Computed values

## rock salt neptunium monotelluride, substitutional Y on the Np site (Y_Np), sublattice concentration 1/16
DFT-PBEsol results
electronic density of states near the Fermi level (within about 0.4 eV): 3.195 states/eV per atom
spin polarization ratio near the Fermi energy: 85.96 %
net μ_spin per cell: 66.73 μB
highest spin magnetic moment among all atomic sites: 3.895 μB

## trigonal Y₃Sb₂S (P3̄m1)
DFT-r2SCAN results
electronic density of states near the Fermi level (within about 0.4 eV): 0.286 states/eV per atom

## cubic MnCo₂Ge (Fm3̄m), substitutional Li on the Co site (Li_Co), sublattice concentration 1/16
DFT-r2SCAN results
electronic density of states near the Fermi level (within about 0.4 eV): 0.401 states/eV per atom
net μ_spin per cell: 40.49 μB
highest spin magnetic moment among all atomic sites: 3.362 μB

## Ru5CoAl6 (P4/mmm), neutral Ru vacancy (site 2 of 3), 24-atom cell
DFT (LDA) results
electronic density of states near the Fermi level (within about 0.4 eV): 0.695 states/eV per atom

## rhombohedral InAlTe₃ (R3m)
DFT-HSE06 results
remark: doubtful: the result may have an error that comes from the set-up or the analysis
electronic density of states near the Fermi level (within about 0.4 eV): 0.207 states/eV per atom

## LuCr4Al8 (I4/mmm), neutral Cr vacancy, 26-atom cell
DFT-r2SCAN results
remark: doubtful: the cells may be in different spin or electronic states, so their differences needn't come from the stated change
electronic density of states near the Fermi level (within about 0.4 eV): 0.508 states/eV per atom
spin polarization ratio near the Fermi energy: -3.68 %
net μ_spin per cell: 3.317 μB
highest spin magnetic moment among all atomic sites: 2.938 μB

## 1T-titanium diselenide
HSE06+D3(BJ) results
electronic density of states near the Fermi level (within about 0.4 eV): 0.152 states/eV per atom

## trigonal Ru₆Pt (P3̄m1), substitutional Ni on the Pt site (Ni_Pt), with 25% nickel
DFT-PBEsol results
electronic density of states near the Fermi level (within about 0.4 eV): 0.906 states/eV per atom

## orthorhombic YSc₂PtGa₃Ge₂ (Amm2)
TM results
electronic density of states near the Fermi level (within about 0.4 eV): 0.441 states/eV per atom

## orthorhombic MgPtPdAu (Pmmm)
SOGGA11 results
electronic density of states near the Fermi level (within about 0.4 eV): 0.608 states/eV per atom

## rhombohedral Mg₂NiCu₃ (R3̄m), neutral antisite Ni on the Cu sublattice (Ni_Cu), 24-atom supercell
DFT-r2SCAN results
electronic density of states near the Fermi level (within about 0.4 eV): 0.454 states/eV per atom

## infinite-layer PrNiO₂
DFT-r2SCAN results
electronic density of states near the Fermi level (within about 0.4 eV): 0.624 states/eV per atom
spin polarization ratio near the Fermi energy: 91.31 %
highest spin magnetic moment among all atomic sites: 1.911 μB

## trigonal Mn₆BGe₂ (P31m)
r2SCAN+rVV10 results
electronic density of states near the Fermi level (within about 0.4 eV): 0.484 states/eV per atom
spin polarization ratio near the Fermi energy: -30.03 %
highest spin magnetic moment among all atomic sites: 3.362 μB

## hexagonal trivanadium tetrasulfide (P6₃/m), substitutional C on the S site (C_S) (4-fold site), sublattice concentration 1/16
DFT-HSE06 results
electronic density of states near the Fermi level (within about 0.4 eV): 0.244 states/eV per atom

## Hf6CoP2 (P31m), Nb substituting for Hf (14-fold site), 1 in 18
DFT-HSE06 results
electronic density of states near the Fermi level (within about 0.4 eV): 0.444 states/eV per atom

## rhombohedral Sc₃VRu₄ (R3̄m)
DFT-HSE06 results
electronic density of states near the Fermi level (within about 0.4 eV): 0.410 states/eV per atom